Computed values

HSE06 run on ordered Zn0.2Cd0.8S0.4Se0.6 (space group R3m), +1% (0001) biaxial strain finished: calculated E_g (direct) = 1.551 eV, strain energy E_s = 1.513 meV atom⁻¹, average in-plane stress (tensile positive) = 0.911 GPa
HISS run on Cu2ZnSnSe4 (space group I-42m), -0.8% uniaxial strain along [110] finished: calculated E_g (direct) = 1.212 eV, strain energy E_s = 0.424 meV atom⁻¹, σ (uniaxial, tension positive) = -0.717 GPa [observed: unstrained Cu2ZnSnSe4 (I-4): band gap 1.0 eV (direct)]